{"formula": "LaTaC2 (10-11) surface", "sg": "#166", "xc": "r2SCAN+rVV10", "γ_surf [J/m2]": 1.30}
{"formula": "Be3Al2C3 (40-1) surface", "sg": "#8", "xc": "r2SCAN meta-GGA", "remark": "may be polar", "γ_surf [J/m2]": 1.84}
{"formula": "Ir2Te3Se3", "sg": "R-3", "case": "(13-41) surface", "xc": "r2SCAN+rVV10", "γ_surf [J/m2]": 0.18}
{"formula": "Pt2CuSi (110) surface", "sg": "#62", "xc": "r2SCAN meta-GGA", "γ_surf [J/m2]": 1.38}
{"formula": "NaNdS2 (10-17) surface", "sg": "#166", "xc": "r2SCAN+rVV10", "γ_surf [J/m2]": 0.64}
{"formula": "C49 HfSi2 (021) surface", "sg": "#63", "xc": "r2SCAN meta-GGA", "γ_surf [J/m2]": 1.40}
{"formula": "Mg3Sn3O6N2", "sg": "R-3m", "case": "(0001) surface", "xc": "r2SCAN meta-GGA", "γ_surf [J/m2]": 1.56}
{"formula": "CoMnN2", "sg": "I-42d", "case": "(102) surface", "xc": "r2SCAN meta-GGA", "γ_surf [J/m2]": 1.57}